Calculated properties

Task: estimate the DFT-r2SCAN result for AlZr$_{3}$S [Cmcm].
Answer: a 3.527 Å, unit-cell edge length b 12.13 Å, lattice constant c 9.426 Å, density ρ 5.478 g cm⁻³ and average distance from each atom to its closest neighbor 2.572 Å

Task: estimate the DFT-r2SCAN result for ScYSe [P4/nmm] (ε$_{biax}$ = -0.8% in the (001) plane).
Answer: a 4.010 Å, lattice constant c 8.085 Å, density ρ 5.437 g cm⁻³, average distance from each atom to its closest neighbor 2.894 Å, minimum distance from Sc to its nearest neighbors 2.835 Å and maximum first-shell bond length around scandium 2.882 Å

Q: What does DFT-PBEsol give for Fe2Co2Ni5 [C2/m]?
A: The a is 10.52 Å, the unit-cell edge length b is 3.436 Å, the lattice constant c is 5.542 Å, the density ρ is 9.134 g cm⁻³, the average distance from each atom to its closest neighbor is 2.447 Å and the conventional unit-cell parameter β is 108.3 °.

Q: What does DFT-PBEsol give for Al$_{2}$Au$_{2}$SeS$_{3}$ [C2] (remark: doubtful)?
A: The a is 11.63 Å and the average distance from the Au site to its 4 nearest neighbors is 2.611 Å.

Task: estimate the DFT-r2SCAN result for SnGe3 [R3m].
Answer: a 4.179 Å, lattice constant c 40.97 Å, density ρ 5.410 g cm⁻³, average distance from each atom to its closest neighbor 2.521 Å, minimum distance from Sn to its nearest neighbors 2.595 Å and maximum first-shell bond length around tin 2.655 Å

Q: What does DFT-r2SCAN give for MoHfSi [P-62m]?
A: The a is 7.025 Å, the lattice constant c is 3.453 Å, the density ρ is 10.21 g cm⁻³ and the average distance from each atom to its closest neighbor is 2.622 Å.

Q: What does DFT-PBEsol give for EuNi2Sb2 [I4/mmm]?
A: The a is 4.319 Å, the lattice constant c is 10.62 Å, the density ρ is 8.596 g cm⁻³ and the average distance from each atom to its closest neighbor is 2.656 Å.

Q: What does r2SCAN+rVV10 give for GeBi$_{2}$Te$_{4}$ [R-3m] (-3.6% uniaxial strain parallel to [11-20])?
A: The a is 4.318 Å, the lattice constant c is 42.69 Å, the density ρ is 7.404 g cm⁻³, the average distance from each atom to its closest neighbor is 3.001 Å, the minimum distance from Bi to its nearest neighbors is 3.027 Å and the maximum first-shell bond length around bismuth is 3.252 Å.
As measured, unstrained GeBi2Te4 (hexagonal, R-3m) has a density of 7.54 g/cm³. As measured, unstrained GeBi2Te4 (trigonal, R-3m) has a = 4.318, c = 41.259 Å (XRD).

Q: What does DFT-r2SCAN give for AlMo$_{4}$ [I4/m]?
A: The a is 6.981 Å, the lattice constant c is 3.165 Å, the density ρ is 8.847 g cm⁻³ and the average distance from each atom to its closest neighbor is 2.663 Å.

Task: estimate the PBE+U result for MnInBa$_{2}$O$_{5}$ [Ima2].
Answer: a 18.12 Å, unit-cell edge length b 5.671 Å and lattice constant c 5.628 Å

Task: estimate the DFT-r2SCAN result for Ga$_{2}$SbAs [Cmmm].
Answer: a 9.969 Å, unit-cell edge length b 10.44 Å, lattice constant c 4.175 Å, density ρ 5.139 g cm⁻³ and average distance from each atom to its closest neighbor 2.513 Å

Task: estimate the DFT-PBEsol result for FeNi5 [P4/mmm].
Answer: a 2.457 Å, lattice constant c 10.45 Å, density ρ 9.195 g cm⁻³, average distance from each atom to its closest neighbor 2.449 Å, minimum distance from Ni to its nearest neighbors 2.441 Å and maximum first-shell bond length around nickel 2.472 Å